CuBe2GaTe4 [I-4]; HSE06; calculated minimum direct energy gap 1.87 eV; calculated E_gap with SO coupling 1.34 eV
Ag1 Cu1 Mg1 S4 Si1 [Pc]; HSE06; net magnetization 0.00 Bohr magnetons per atom
K7LaIrTa7O24 [F222]; r2SCAN; bulk modulus 198 GPa
Gd8 O13 Pb1 [C2/m]; r2SCAN (remark: the magnetic order is undecided); net magnetization 0.21 Bohr magnetons per atom
Bi2SnTeO8 [P-1]; HSE06; calculated band gap 4.23 eV
BaAg2SiS4 [I222], (100) surface; r2SCAN+rVV10; IP 5.26 eV
MnGeTeO6 [P312]; r2SCAN+U; calculated band gap 2.24 eV
Ir2 Ru3 V1 [P1]; r2SCAN; bulk modulus 334 GPa
O48 Pb16 Pd1 Zr15 [R3]; HSE06; volume per atom 14.4 Å3/atom
Pt1 Si1 Ti1 [F-43m]; PBEsol; area-averaged γ of the equilibrium crystal shape (ECS) 2.00 J/m^2; fraction of the Wulff shape covered by the predominant {hkl} family 80 %; Wulff shape flatness 1; degree of elongation of the equilibrium particle shape 1; Wadell sphericity of the Wulff polyhedron 0.91; ΔEf (5 nm particle) -0.708 eV/atom
Gd1 O48 Sn22 Ta1 [Cmm2]; r2SCAN; bulk modulus 204 GPa
C1 Ge11 Li1 Mn11 O36 [P1]; HSE06 (remark: the magnetic order is undecided); net magnetization 0.07 Bohr magnetons per atom
hcp Fe [P63/mmc], (10-10) surface; r2SCAN; vacuum work function 5.12 eV; vs experiment: Fe (α): work function = 4.5 eV (Richardson value, thermionic emission)
Mn11 Si5 [Amm2]; r2SCAN; net magnetization 1.51 Bohr magnetons per atom
In1 Rb3 Sb2 [Ibam]; r2SCAN; bulk modulus 13 GPa
TlCuZn7Be7S16 [Cm]; r2SCAN; net magnetization 0.00 Bohr magnetons per atom